DFT results

formula & system & functional & remark & E(0/-2) − E$_V$, with E$_V$ of GaAs [eV] \\
\hline
interstitial O near the Al$_2$O$_3$/GaAs(001) interface, the GaAs being Ga-terminated & 6.2 Å into the amorphous Al2O3 from interface 1, the upper cation-terminated (001) face of GaAs against Al2O3, bonded to 1 Al + 1 O at charge 0, bonded to 3 Al at charge -2 & HISS & one site in one model; one charge is only metastable; the defect moves or rebonds away from this site; not converged with the cell's size; its depth differs with its charge; the same calculation in HSE06 missed its lab check & -0.20 \\